Compound	System	Method	Remark	Shortest Mo-N distance from the solute [Å]	Shortest Mo-Cu distance from the solute [Å]	Shortest Mo-Si distance from the solute [Å]	Bader charge of the Mo solute [e]	Hirshfeld magnetic moment of the Mo solute [μB]	Voronoi volume of the Mo solute [Å³]
interfacial Mo in the Cu(111)/Si$_3$N$_4$(0001) coincidence interface (beta polymorph of Si$_3$N$_4$)	optimal segregation site, A = 0.50 nm² per solute, coincidence lattice of 9:1 surface meshes, azimuthal rotation 0°, Si$_3$N$_4$ strained by -0.3% and -0.3%	r2SCAN meta-GGA	an idealized interface, with no sites tried inside the Si3N4	2.01	2.49	2.57	0.76	0.98	12.9